First-principles data

compound & space group & measured & functional & magnetic moment per atom [μB per atom] \\
\hline
H7 Mn1 Nb1 & C2/c, #15 & - & r2SCAN meta-GGA & 0.00 \\
γ′-Ni3Al & Pm-3m & saturation moment per atom = 0.0575 μB (L12) & GGA-PBE & 0.18 \\
Mg2 Ni3 O8 & R$\bar{3}$m, #166 & - & r²SCAN+U & 0.00 \\
Fe2F5 & C2/c & - & r²SCAN+U & 0.00 \\
BaPtF6 & R-3 & - & HSEsol & 0.00 \\
Na2CuAs & Cmcm & - & r²SCANh & 0.00 \\
Br6 Li1 Tl3 & Fm$\bar{3}$m, #225 & - & r²SCAN+rVV10 & 0.00 \\
Cl2 Cs1 & I4/mmm, #139 & - & r²SCAN+rVV10 & 0.00 \\
Al1 Cs1 O4 Ti1 & R$\bar{3}$m, #166 & - & r²SCAN+U & 0.00 \\
Bi1 Br3 Ca3 O3 & R3m, #160 & - & HSEsol & 0.00 \\
Mn2 O6 Ti1 & Pm, #6 & - & r²SCAN+rVV10 & 0.00 \\
ThTe & P-6m2 & - & r2SCAN meta-GGA & 0.00 \\
B1 F2 H2 K1 O2 & Fdd2, #43 & - & r²SCAN+rVV10 & 0.00 \\
Ba3 P2 Se8 & C2, #5 & - & r2SCAN meta-GGA & 0.00 \\
ordered BSe$_{0.25}$S$_{0.75}$ & P$\bar{3}$m1, #164 & - & r2SCAN meta-GGA & 0.00 \\
K5 P9 Ru8 & C2/m, #12 & - & r²SCAN+rVV10 & 0.00 \\